DFT results

Compound & Case & Functional & Remark & E$_{a}$ for desorption of the gaseous product (Arrhenius, 250 °C) [eV] & Base-10 logarithm of the product desorption rate constant in s⁻¹ at 250 °C \\
\hline
amorphous SiO2 with 4.1 OH per nm² & reaction O-H* + Ta(NtBu)(NMe2)3 → O-Ta(NtBu)(NMe2)2* + HNMe2 (Ta(NtBu)(NMe2)3 = (tert-butylimido)tris(dimethylamido)tantalum), 1.45 nm² cell, gas at 10 Pa & transition-state theory on optB88-vdW//r2SCAN+rVV10 & not checked against measurements; one patch of a glass that a learned potential made; the slab has a lower form & 0.66 & 11.9 \\